{"formula": "C₂H₅* on PF₃-precovered Rh(111), 3.0 PF₃ nm⁻²", "case": "1.01 nm² cell", "xc": "optB88-vdW//rev-vdW-DF2", "remark": "the same calculation in rev-vdW-DF2 missed its lab check on clean surfaces", "formation energy (against CH4(g) and H2(g)) [eV]": 0.78, "change in adsorption energy from the clean surface (positive if weaker) [eV]": -0.12}
{"formula": "Al vacancy near the SiO₂/polar-Al₀.₂₅Ga₀.₇₅N interfaces", "case": "0.6 Å into the Al0.25Ga0.75N from interface 1, the metal face, (0001), of Al0.25Ga0.75N against SiO2, at a site bonded to 3 N + 1 O, Fermi level at the VBM of Al0.25Ga0.75N, against fcc Al", "xc": "DFT-HSE06", "remark": "one site in one model; a hybrid's energy for a metal is a doubtful reference; not checked against measurements", "formation energy (charge -1) [eV]": 9.12, "formation energy (charge -2) [eV]": 11.14, "formation energy (charge -3) [eV]": 13.96}
{"formula": "Ni on Si's site near the interface of pseudomorphic Si0.75Ge0.25 on Si(001)", "case": "2.1 Å into the Si0.75Ge0.25 from interface 1, at a site bonded to 4 Si, Fermi level at the VBM of Si0.75Ge0.25, against fcc Ni and Si", "xc": "DFT-r2SCAN", "remark": "one site in one model; not checked against measurements", "formation energy (charge +1) [eV]": 1.74, "formation energy (charge 0) [eV]": 1.57, "formation energy (charge -1) [eV]": 1.84, "formation energy (charge -2) [eV]": 2.48}
{"formula": "Al(Me-amd)Cl adsorbed on Al/Cu-terminated η2-CuAl(001) (axes b < c < a)", "case": "Me-amd: N,N'-dimethylacetamidinate", "xc": "rev-vdW-DF2", "remark": "this method missed its lab check", "formation energy (against Al(s), CH4(g), NH3(g), HCl(g) and H2(g)) [eV]": 0.12}
{"formula": "Ga vacancy (V_Ga) near the heterojunction of pseudomorphic Al₀.₂₅Ga₀.₇₅N with GaN(0001)", "case": "1.0 Å into the Al0.25Ga0.75N from interface 2, the N face, (000-1), of GaN against Al0.25Ga0.75N, at a site bonded to 4 N, Fermi level at the VBM of GaN, against α-Ga", "xc": "HISS", "remark": "one site in one model; the defect moves or rebonds away from this site; a hybrid's energy for a metal is a doubtful reference; not checked against measurements", "formation energy (charge +4) [eV]": 4.67, "formation energy (charge +2) [eV]": 6.45}
{"formula": "vacancy on the Ga site near the interface of Si₃N₄ on both polar surfaces of Al₀.₂₅Ga₀.₇₅N", "case": "5.8 Å into the Al0.25Ga0.75N from interface 1, the metal face, (0001), of Al0.25Ga0.75N against Si3N4, at a site bonded to 4 N, Fermi level at the VBM of Al0.25Ga0.75N, against α-Ga", "xc": "DFT-r2SCAN", "remark": "one site in one model; a broken-symmetry spin state; not checked against measurements", "formation energy (charge +1) [eV]": 8.07}
{"formula": "Rh(CH2CHCH2) adsorbed on Si-terminated MnP-type RhSi(011) (axes b < a < c) precovered with 6.3 Cl per nm²", "case": "1.58 nm² cell", "xc": "optB88-vdW//rev-vdW-DF2", "remark": "the same calculation in rev-vdW-DF2 missed its lab check on clean surfaces", "formation energy (against Rh(s), CH4(g) and H2(g)) [eV]": 2.11, "change in adsorption energy from the clean surface (positive if weaker) [eV]": 0.05}
{"formula": "CH on O-precovered Ir(111) (9.7 O/nm²)", "case": "1.03 nm² cell", "xc": "r2SCAN+rVV10//rev-vdW-DF2", "remark": "the same calculation in rev-vdW-DF2 missed its lab check on clean surfaces; the layer rearranges into a higher form than its reference, and a lower one may exist; the search may have missed a lower arrangement of the layer", "formation energy (against CH4(g) and H2(g)) [eV]": 1.51, "change in adsorption energy from the clean surface (positive if weaker) [eV]": 1.09}
{"formula": "interstitial H near the interface of amorphous Al2O3 on β-Ga2O3(-201)", "case": "4.2 Å into the amorphous Al2O3 from interface 2, bonded to 1 O at charge +1, bonded to 2 Al at charge -1, Fermi level at the VBM of β-Ga2O3, against H2 molecules", "xc": "HISS", "remark": "one site in one model; its depth differs with its charge; not checked against measurements", "formation energy (charge -1) [eV]": 6.63}
{"formula": "Ga substituting for Hf near the a-HfO₂/a-InGaZn₄O₇ interface", "case": "6.0 Å into the amorphous HfO2 from interface 2, at a site bonded to 6 O, Fermi level at the VBM of amorphous InGaZn4O7, against α-Ga and hcp Hf", "xc": "DFT-HSE06", "remark": "one site in one model; a charge may be bound only by the small cell; a hybrid's energy for a metal is a doubtful reference; not checked against measurements", "formation energy (charge 0) [eV]": 7.08}
{"formula": "CHCHCHCCH adsorbed on Al-terminated NiAl(100)", "xc": "optB88-vdW//rev-vdW-DF2", "remark": "the same calculation in rev-vdW-DF2 missed its lab check", "formation energy (against CH4(g) and H2(g)) [eV]": 4.09}
{"formula": "interstitial O near the interface of amorphous Al2O3 on amorphous SiO2", "case": "2.6 Å into the amorphous Al2O3 from interface 1, bonded to 1 Al + 1 Si at charge +1, bonded to 1 Al + 1 Si at charge -2, Fermi level at the VBM of amorphous Al2O3, against O2 molecules", "xc": "HISS", "remark": "one site in one model; includes a wider rearrangement of the stack; the defect moves or rebonds away from this site; not converged with the cell's size; its depth differs with its charge; not checked against measurements", "formation energy (charge -1) [eV]": 3.18}
{"formula": "C-site vacancy in the interface region of SiO₂ on a 4H-SiC(11̄00) substrate", "case": "0.2 Å into the 4H-SiC from interface 1, at a site bonded to 1 O + 3 Si, Fermi level at the VBM of 4H-SiC, against graphite", "xc": "DFT-HSE06", "remark": "one site in one model; the defect moves or rebonds away from this site; not checked against measurements", "formation energy (charge +2) [eV]": -3.24}
{"formula": "Al(CH₃)₂ on Al-terminated Al₃Ta(110) with 17.9 Ta atoms per nm² preadsorbed", "case": "1.4 nm² cell", "xc": "RPBE//rev-vdW-DF2", "remark": "the same calculation in rev-vdW-DF2 missed its lab check on clean surfaces", "formation energy (against Al(s), CH4(g) and H2(g)) [eV]": -0.27, "change in adsorption energy from the clean surface (positive if weaker) [eV]": -1.55}
{"formula": "interstitial H near the HfO₂/GaN(0001) interface", "case": "0.1 Å into the GaN from interface 2, the N face, (000-1), of GaN against HfO2, bonded to 1 N at charge +1, bonded to 2 Hf at charge -1, Fermi level at the VBM of GaN, against H2 molecules", "xc": "DFT-HSE06", "remark": "one site in one model; the H stays a proton, with its electrons on the stack's own atoms; not checked against measurements", "formation energy (charge 0) [eV]": 1.15}
{"formula": "Ga on As's site near the interface of HfO2 on GaAs(110)", "case": "5.2 Å into the GaAs from interface 1, the upper (110) face of GaAs against HfO2, at a site bonded to 4 Ga, Fermi level at the VBM of GaAs, against α-Ga and grey As", "xc": "HISS", "remark": "one site in one model; its depth differs with its charge; a hybrid's energy for a metal is a doubtful reference; not checked against measurements", "formation energy (charge +2) [eV]": 2.59}